Computed values

Calculations on Sc4Ni2C5 (space group Pmm2) with r²SCAN yield a net magnetic moment μ of 0.0 μB/atom.
Calculations on Ni9ZnO10 (space group P-1, no. 2) with harmonic phonons (r²SCAN+U, with PBEsol+U's Born charges) yield a lowest optical phonon frequency at Γ from r2SCAN+U (negative if imaginary) of 154 cm^-1, a centroid of the r2SCAN+U phonon DOS of 319 cm^-1, a zero-point vibrational energy (ZPVE) calculated with r2SCAN+U of 59.4 meV/atom, a highest r2SCAN+U phonon frequency of 573 cm^-1 and a r2SCAN+U lattice heat capacity per unit volume at 298 K in the harmonic approximation of 3.648 MJ/(m³·K).